First-principles data

formula  space group  method  elastic-constant Debye temperature TD [K]
Zr2PtNi  Pmn21, no. 31  SevenNet-l3i5 (machine-learned potential)  201.1
SnGeSi4  I-4m2  DFT-PBEsol  428.1